Calculated properties

formula & space group & method & remark & mixing enthalpy with respect to Cmmm VMo and Cmmm VW [meV/atom] \\
\hline
V-Mo-W compound V2MoW & Pmmm, orthorhombic & optB86b-vdW & doubtful: it includes the strain energy of another functional's geometry & 1.225 \\